Computed values

| formula | case | functional | remark | result |
|---|---|---|---|---|
| amorphous InGaZnO4 | Ga atom (bonded to 5 O; 3.66 Å from the defect) at interstitial H (charge +1; as a hydroxyl; nearest metals Zn at 2.2 Å, In at 2.6 Å, Ga at 2.7 Å, In at 2.8 Å and Ga at 2.9 Å) | HSE06 on r2SCAN geometries | such values missed their lab check; a learned potential made the glass | quadrupole coupling C_Q of ⁷¹Ga 19.3 MHz |
| a-InGaZnO (In:Ga:Zn = 1:3:2) | Ga atom (neighbours O at 1.81, 1.82 and 1.84 Å; H at 1.72 Å; nearest metal Zn at 2.94 Å; 1.72 Å from the defect) at an O vacancy holding one H (charge +1; as H on metal; the missing O was bonded to 1 In and 2 Ga; nearest metals Ga at 1.9 Å, Ga at 1.9 Å, In at 2.7 Å, Zn at 3.4 Å and In at 3.5 Å) | DFT (r2SCAN) | such values missed their lab check; a learned potential made the glass | quadrupole coupling C_Q of ⁷¹Ga 26.6 MHz; field-gradient asymmetry η 0.68 |
| a-InGaZnO (In:Ga:Zn = 2:1:1) | Ga atom (bonded to 4 O at 1.81 to 1.92 Å) (the lower in coupling of 2 such), defect-free, quenched sample 5 | LAK on r2SCAN geometries | such values missed their lab check; a learned potential made the glass | quadrupole coupling C_Q of ⁷¹Ga -18.5 MHz |
| am-Ga2O3 | Ga atom (bonded to 5 O at 1.81 to 2.10 Å), defect-free, quenched sample 3 | DFT (r2SCAN) | such values missed their lab check; a learned potential made the glass | quadrupole coupling C_Q of ⁷¹Ga -17.1 MHz; field-gradient asymmetry η 0.13 |
| amorphous In-Ga-O with In:Ga = 1:5 | Ga atom (bonded to 4 O; 3.94 Å from the defect) at an O vacancy holding one H (charge +1; as H on metal; the missing O was bonded to 1 In and 3 Ga; nearest metals Ga at 2.0 Å, In at 2.3 Å, Ga at 2.4 Å, Ga at 2.9 Å and In at 3.6 Å) | LAK on r2SCAN geometries | such values missed their lab check; a learned potential made the glass | quadrupole coupling C_Q of ⁷¹Ga 24.5 MHz |
| amorphous Ga-Zn-O with Ga:Zn = 1:2 | Ga atom (bonded to 4 O; 3.93 Å from the defect) at an O vacancy holding one H (charge +1; as H on metal; the missing O was bonded to 4 Zn; nearest metals Zn at 1.8 Å, Zn at 2.0 Å, Zn at 2.5 Å, Zn at 3.0 Å and Ga at 3.0 Å) | LAK on r2SCAN geometries | such values missed their lab check; a learned potential made the glass | quadrupole coupling C_Q of ⁷¹Ga -13.6 MHz |
| amorphous Ga-Zn oxide (Ga:Zn = 5:1) | Ga atom (bonded to 5 O; 3.87 Å from the defect) at an O vacancy holding one H (charge +1; as H on metal; the missing O was bonded to 2 Ga and 1 Zn; nearest metals Ga at 1.9 Å, Ga at 2.0 Å, Ga at 3.2 Å, Ga at 3.3 Å and Zn at 3.5 Å) | LAK on r2SCAN geometries | such values missed their lab check; a learned potential made the glass | quadrupole coupling C_Q of ⁷¹Ga 8.0 MHz |